Calculated properties

the gas-phase ligand exchange Ti(N(CH3)2)2Cl2 + Si2H6 → TiH(N(CH3)2)2Cl + SiH3SiH2Cl / r2SCAN-D4//ωB97X-D3(BJ) (remark: not checked against measurements) / ΔH_rxn at 298 K: 116.3 kJ/mol
the gas-phase abstraction Al(CH3CH(CH3)O)(CH3)2 + F → Al(CH3CH(CH2)O)(CH3)2 + HF / PW6B95-D3(BJ)//ωB97X-D3(BJ) / ΔH_rxn at 298 K: -133.1 kJ/mol
vapor-phase ligand metathesis of SiH2(CH3)2 with BH3 giving SiH3CH3 and BH2CH3 / ωB97M-V//ωB97X-D3(BJ) (remark: not checked against measurements) / ΔH_rxn at 298 K: -12.8 kJ/mol / molar Gibbs energy change on reaction at 100 °C and a pressure of 1 bar: -19.5 kJ/mol / molar Gibbs energy change on reaction at 200 °C and a pressure of 1 bar: -21.2 kJ/mol / molar Gibbs energy change on reaction at 300 °C and a pressure of 1 bar: -22.8 kJ/mol / molar Gibbs energy change on reaction at 400 °C and a pressure of 1 bar: -24.4 kJ/mol
the gas-phase ligand exchange MoH2Cl3 + SiH4 → MoH3Cl2 + SiH3Cl / PBE0-D3(BJ)//ωB97X-D3(BJ) (remark: not checked against measurements) / ΔH_rxn at 298 K: 16.6 kJ/mol
the gas-phase insertion RuF5 + SiF2 → Ru(SiF3)F4 / PBE0-D3(BJ)//ωB97X-D3(BJ) (remark: the same calculation in ωB97M-V missed its lab check on transition metals' reaction enthalpies; a species has a lower, rearranged form) / ΔH_rxn at 298 K: -412.4 kJ/mol
homogeneous gas reaction in which RhH(PF3)3 oxidatively adds SiH4 to afford RhH2(SiH3)(PF3)3 / PBE0-D3(BJ)//ωB97X-D3(BJ) (remark: the same calculation in ωB97M-V missed its lab check on transition metals' reaction enthalpies) / ΔH_rxn at 298 K: -92.2 kJ/mol
vapor-phase ligand metathesis of ZrF4 with SiH(CH3)3 giving ZrHF3 and SiF(CH3)3 / CCSD(T)//ωB97X-D3(BJ) (remark: not checked against measurements) / ΔH_rxn at 298 K: 66.6 kJ/mol
the gas-phase protolysis SiBr3NH2 + NH3 → SiBr2(NH2)2 + HBr / PBE0-D3(BJ)//ωB97X-D3(BJ) / ΔH_rxn at 298 K: 11.6 kJ/mol